Calculated properties

Pd4CuGaAs (space group P4/mmm) | SevenNet-0 (machine-learned potential) | E_f -0.44 eV/atom
VP (space group P-6m2) | r2SCAN | compression modulus 180 GPa
Y2SiGeO7 (space group P2_1/m) | LDA | theoretical bandgap 4.30 eV
BaLuPd2Ga2 (space group P-3m1) | PET-MAD-S 1.6 (machine-learned potential) | G_Hill 25.02 GPa | E_Hill 66.60 GPa | elastic constant C11 121.5 GPa | elastic constant C12 58.35 GPa | elastic constant C13 40.90 GPa | elastic constant C33 84.23 GPa
MgGe3S2Se2 (space group R-3m) | r2SCAN (remark: without LO-TO splitting) | maximum zone-center phonon frequency (no LO-TO splitting) 270 cm⁻¹
SrPtGe3 (space group Fmm2) | AM05 | density of electronic states g(E) within roughly 0.4 eV on either side of the Fermi level 0.318 states/eV per atom
Zr2AgIn (space group Cmmm), in the Zr2ZnIn lattice | MS0 | density of electronic states g(E) within roughly 0.2 eV on either side of the Fermi level 0.928 states/eV per atom | average Fermi velocity 4.027 10⁵ m/s
ordered Mg0.8Cd0.2S0.2Se0.8 (space group Imm2) | DD-RSH-CAM | theoretical bandgap 3.96 eV
Rb2WOCl5 (space group I4mm), +1.5% strain along [001], no Poisson relaxation | HSE06 | theoretical bandgap 0.00 eV
CaZnSSe (space group P-4m2) | PET-OMat-S (machine-learned potential) | compression modulus 46 GPa
RbKZnSn (space group P2_1/m) | r2SCAN+D3(BJ)-ATM | cell volume per atom 36.4 Å³ per atom
RhGaBr6 (space group C2) | N12 (remark: doubtful) | directional harmonic mean hole mass ⟨1/mh*⟩⁻¹ 2.264 m_e